With r²SCAN with independent particles and r²SCAN's gap, where absorption reaches 1 per μm, we obtain for Cs₂NaSb [P6₃/mmc] (gap: own, wavelength: 589, thickness: 500) an E(α = 1 μm⁻¹) of 1.12 eV.
Calculations on CaCuSb [P6̄2m] with PBEsol, Reuss's bound at 300 K yield a PBEsol-calculated K_Reuss at room temperature of 58 GPa.
Calculations on Li₂Mg₂O(O₂)₂ [P3̄m1] with r²SCAN+rVV10 yield a density of 2.86 g/cm^3, a signed distance to the hull of all other phases (positive above) of 165 meV atom⁻¹ and a cohesive energy Ec of 4.23 eV/atom.
Calculations on KNa₂NbSbO₂(PO₄)₃ [Cc] with r²SCAN yield a calculated minimum vertical gap between the valence and conduction bands of 2.72 eV.
Calculations on Swarts reagent [Pnma] with rev-vdW-DF2 yield an E_f of -2.4 eV/atom. Experimentally, SbF3 (Ama2) has a formation enthalpy of -217.2 kcal/mol, or -2.355 eV/atom (298 K).
Calculations on Mg₂PCl [R3̄m] with time-dependent LDA yield a TDDFT principal electron energy-loss peak position of 16.0 eV.
Calculations on NaLi5Sb2 [R-3m] with r²SCAN yield a density of 3.35 g/cm^3 and a cohesive energy Ec of 2.47 eV/atom.
Calculations on SrMgAsH [P3m1] with r²SCAN yield a density of 3.83 g/cm^3 and a signed distance to the hull of all other phases (positive above) of 27 meV atom⁻¹.